DFT results

C in Fd-3m, B on C's site next to Sn on C's site, charge 0, C3v symmetry by r2SCAN meta-GGA → mean B–C distance (defect B to 3 C neighbours) 1.531 angstrom, total magnetic moment (spin contribution) 1 μ_B